Computed values

ordered PbSe$_{0.75}$Te$_{0.25}$ (P4/mmm), bismuth replacing tellurium (Bi$_{\mathrm{Te}}$), on 1 of 4 sublattice sites
functional: optB88-vdW
remark: doubtful: it includes the strain energy of another functional's geometry
ΔE$_{sub}$: 1.6 eV